DFT results

crystal	symmetry	case	functional	remark	photon energy at which absorption reaches 1 per μm [eV]
TlNaK2O3	P2_1/c, #14	gap: HSE06, wavelength: 250, thickness: 500	r2SCAN with independent particles and HSE06's gap, where absorption reaches 1 per μm	-	2.70
Al3Ca3N5	P-1, #2	-	r2SCAN+rVV10 with independent particles and HSE06's gap, where absorption reaches 1 per μm	by direct transitions alone, 0.32 eV above the indirect gap	4.16
Ga2Cu2TeS3	C2, #5	gap: HSE06, wavelength: 589, thickness: 500	r2SCAN+rVV10 with independent particles and HSE06's gap, where absorption reaches 1 per μm	-	1.92
Mo2YLiO8	P-1, #2	-	r2SCAN with independent particles and HSE06's gap, where absorption reaches 1 per μm	by direct transitions alone, 0.06 eV above the indirect gap	5.00
NbGdO4	C2/c, #15	-	an independent-particle absorption spectrum (r2SCAN, shifted to HSE06's gap)	by direct transitions alone, 0.13 eV above the indirect gap	5.37
GeSi7	P-43m	-	an independent-particle absorption spectrum (r2SCAN, shifted to G0W0's gap)	1.92 eV above the gap	3.04
ZnMg2Te3	Cc, #9	-	r2SCAN with independent particles and HSE06's gap, where absorption reaches 1 per μm	-	2.89
MgCsH3	R-3m, #166	-	r2SCAN with independent particles and HSE06's gap, where absorption reaches 1 per μm	by direct transitions alone, 0.76 eV above the indirect gap	4.44
GaCuGeTe4	I-4, #82	-	r2SCAN with independent particles and HSE06's gap, where absorption reaches 1 per μm	by direct transitions alone, 0.52 eV above the indirect gap	1.30
Ca2MnWO6	P21/c	-	r2SCAN+U with independent particles and r2SCAN+U's gap, where absorption reaches 1 per μm	-	2.37
geikielite (TiMgO3)	R-3, #148	gap: HSE06, wavelength: 589, thickness: 500	r2SCAN with independent particles and HSE06's gap, where absorption reaches 1 per μm	-	5.43
AlInSe3	P6_1, #169	-	r2SCAN+rVV10 with independent particles and HSE06's gap, where absorption reaches 1 per μm	by direct transitions alone, 0.19 eV above the indirect gap	2.82